Computed values

| crystal | space group | system | method | remark | formation energy with Fermi level in mid gap [eV] |
|---|---|---|---|---|---|
| ZnAlPSe | R3m | Al vacancy, in the growth that favours it most | r2SCAN with HSE06 band edges | further charges may be stable | 3.37 |